{"formula": "Si0.5Ge0.5(100)-(2×1), with one H on each dimer atom, after adsorbing 3.3 HCl per nm²", "case": "removal of one surface atom as SiCl4(g), 1.23 nm² cell", "xc": "r2SCAN+rVV10", "remark": "not checked against measurements; a rebuilt layer, which a real surface needn't reach; an upper bound; one random arrangement of the alloy", "lowest removal energy found among the sites, with any ligands supplied by the surface [eV]": 2.22}
{"formula": "F-substituted H/4H-SiC(0001̄) (one H atop each outermost C, 9.2 H per nm² replaced)", "case": "removal of one surface atom as SiF4(g), 0.98 nm² surface cell", "xc": "r2SCAN+rVV10", "remark": "not checked against measurements; a rebuilt layer, which a real surface needn't reach; an upper bound; on the hexagonally stacked one of this polytype's two terraces; this coverage is unstable against its neighbours, or a lower structure was missed", "lowest removal energy found among the sites, with any ligands supplied by the surface [eV]": 8.83}
{"formula": "initially bare diamond(100), with symmetric dimers (2×1), after adsorbing 7.9 HF per nm²", "case": "removal of one surface atom as CF4(g), 1.01 nm² surface cell", "xc": "rev-vdW-DF2//r2SCAN+rVV10", "remark": "not checked against measurements; an upper bound; r2SCAN+rVV10's magnetism here may be an artefact", "lowest removal energy found among the sites, with any ligands supplied by the surface [eV]": 8.45}
{"formula": "Ge(111)–H (one H per surface Ge) after uptake of 2.4 O per nm²", "case": "removal of one surface atom as Ge(g), 1.25 nm² surface cell", "xc": "rev-vdW-DF2//r2SCAN+rVV10", "remark": "not checked against measurements; an upper bound", "lowest removal energy found among the sites, with any ligands supplied by the surface [eV]": 5.07}
{"formula": "Cl-adsorbed Rh(100) (θ = 10.5 Cl/nm², initially adsorbate-free surface)", "case": "removal of one surface atom as RhCl3(g), 1.15 nm² surface cell", "xc": "rev-vdW-DF2//r2SCAN+rVV10", "remark": "not checked against measurements; an upper bound; its electronic state is in doubt; r2SCAN+rVV10's magnetism here may be an artefact", "lowest removal energy found among the sites, with any ligands supplied by the surface [eV]": 3.60}
{"formula": "GaN(0001), with NH2 on three in four of the top Ga atoms and NH3 on the rest, after adsorbing 7.6 HF per nm²", "case": "removal of one surface atom as NH3(g), 1.05 nm² cell", "xc": "rev-vdW-DF2//r2SCAN+rVV10", "remark": "not checked against measurements; an upper bound; the polar slab has an unscreened field", "lowest removal energy found among the sites, with any ligands supplied by the surface [eV]": 0.42}
{"formula": "Cl/Si(111), coverage 11.7 Cl nm⁻², adsorbed on the clean 2×2 adatom/rest-atom reconstruction", "case": "removal of one surface atom as SiCl4(g), 1.53 nm² surface cell", "xc": "rev-vdW-DF2//r2SCAN+rVV10", "remark": "not checked against measurements; a rebuilt layer, which a real surface needn't reach; an upper bound", "lowest removal energy found among the sites, with any ligands supplied by the surface [eV]": 0.56}